DFT results

the reactant complex of the gas-phase abstraction Cu(iPr-amd) + OH → Cu(CH3CH(CH3)NC(CH2)NCH(CH3)CH3) + H2O, doublet; iPr-amd: N,N'-diisopropylacetamidinate; PBE0-D3(BJ)//ωB97X-D3(BJ) (remark: not checked against measurements); enthalpy at 298 K relative to the separated reactants -292.0 kJ/mol
the reactant complex of the gas-phase ligand exchange Ru(MeCp)2 + AlH3 → RuH(MeCp) + AlH2(MeCp), singlet; r²SCAN-D4//ωB97X-D3(BJ) (remark: not checked against measurements); enthalpy at 298 K relative to the separated reactants -45.6 kJ/mol
the reactant complex of the gas-phase abstraction WH2Cp2 + CH3 → WHCp2 + CH4, doublet; ωB97M-V//ωB97X-D3(BJ) (remark: not checked against measurements; strong spin-orbit coupling is left out); enthalpy at 298 K relative to the separated reactants -5.8 kJ/mol
intermediate in the insertion reaction MoOCl3 + SiH2 → MoO(SiH2Cl)Cl2 in the gas phase, doublet, with both the old and the new bonds; PBE0-D3(BJ)//ωB97X-D3(BJ) (remark: not checked against measurements); enthalpy at 298 K relative to the separated reactants -234.8 kJ/mol
pre-reaction complex of the gas-phase oxidative addition RhCl(CO)2 + CH4 → RhH(CH3)Cl(CO)2, total electron spin 0; PW6B95-D3(BJ)//ωB97X-D3(BJ) (remark: not checked against measurements); enthalpy at 298 K relative to the separated reactants -36.2 kJ/mol
reactant complex of the gas-phase reaction Hf(CH3O)(MeCp)2(CH3) + Si(OH)(NH2)3 → Hf(OSi(NH2)3)(MeCp)2(CH3) + CH3OH, singlet; second reactant: a molecular model of a silanol on nitride; surface modeled: silicon nitride; PBE0-D3(BJ)//ωB97X-D3(BJ) (remark: not checked against measurements); enthalpy at 298 K relative to the separated reactants -40.0 kJ/mol
product complex of the gas-phase protolysis Al(N(CH3)2)3 + HI → Al(N(CH3)2)2I + HN(CH3)2, total electron spin 0; r²SCAN-D4//ωB97X-D3(BJ) (remark: not checked against measurements); enthalpy at 298 K relative to the separated reactants -193.1 kJ/mol
reactant complex of the gas-phase oxygen transfer RhCl(CO)2 + N2O → RhOCl(CO)2 + N2, total electron spin 0; PBE0-D3(BJ)//ωB97X-D3(BJ) (remark: not checked against measurements); enthalpy at 298 K relative to the separated reactants -61.4 kJ/mol
gas-phase AlH(CH3)2 + Si2Cl6 silylation product complex before separation into Al(SiCl3)(CH3)2 and SiHCl3, total electron spin 0; ωB97M-V//ωB97X-D3(BJ) (remark: not checked against measurements); enthalpy at 298 K relative to the separated reactants -55.6 kJ/mol
the reactant complex of the gas-phase reaction MoOF4 + cyclo[NHSiH2NHSiH2] → MoO(cyclo[NSiH2NHSiH2])F3 + HF, singlet; second reactant: a molecular model of a silazane ring of two Si; surface modeled: silicon nitride; PW6B95-D3(BJ)//ωB97X-D3(BJ) (remark: not checked against measurements; a structure keeps a stray imaginary mode); enthalpy at 298 K relative to the separated reactants -77.4 kJ/mol
product complex of the gas-phase ligand exchange Mo(CH2CHCH2)Cp(CO)2 + AlH3 → MoHCp(CO)2 + AlH2(CH2CHCH2), total electron spin 0; r²SCAN-D4//ωB97X-D3(BJ) (remark: not checked against measurements); enthalpy at 298 K relative to the separated reactants -106.9 kJ/mol
entrance-channel complex of the gas-phase Ir(CH2CHCH2)(CO)3 + Al(CH3)3 → Ir(CH3)(CO)3 + Al(CH2CHCH2)(CH3)2 exchange reaction, total electron spin 0; PBE0-D3(BJ)//ωB97X-D3(BJ) (remark: not checked against measurements); enthalpy at 298 K relative to the separated reactants -43.2 kJ/mol
encounter complex in the gas-phase protolytic reaction of CuI with N2H4 yielding Cu(NH2NH) and HI, total electron spin 0; PBE0-D3(BJ)//ωB97X-D3(BJ) (remark: not checked against measurements); enthalpy at 298 K relative to the separated reactants -147.0 kJ/mol
pre-reaction complex of the gas-phase oxidative addition Mo(CO)5 + CH3OH → MoH(CH3O)(CO)5, total electron spin 0; ωB97M-V//ωB97X-D3(BJ) (remark: not checked against measurements); enthalpy at 298 K relative to the separated reactants -86.7 kJ/mol
the reactant complex of the gas-phase abstraction Ru(cymene)(tmm) + H → Ru(cyclo[C(C(CH3)2)CHCHC(CH3)CHCH])(tmm) + H2, doublet; cymene: p-cymene, tmm: trimethylenemethane; ωB97M-V//ωB97X-D3(BJ) (remark: not checked against measurements); enthalpy at 298 K relative to the separated reactants 2.8 kJ/mol
the reactant complex of the gas-phase ligand exchange Ru(C2H5)Cp(CO)2 + AlH3 → RuH(C2H5)(CO)2 + AlH2Cp, singlet; r²SCAN-D4//ωB97X-D3(BJ) (remark: not checked against measurements); enthalpy at 298 K relative to the separated reactants -45.6 kJ/mol